Computed values

## tetragonal Al3Ni12Mo in #123
r2SCAN results
minimum Ni–Al interatomic distance: 2.46 angstrom
shortest Ni–Ni distance: 2.48 angstrom
minimum Mo–Ni interatomic distance: 2.51 angstrom

## BaBe2Ge2O7 in Pmn21
r2SCAN results
minimum Be–O interatomic distance: 1.60 angstrom
minimum Ge–O interatomic distance: 1.73 angstrom
minimum Ba–O interatomic distance: 2.77 angstrom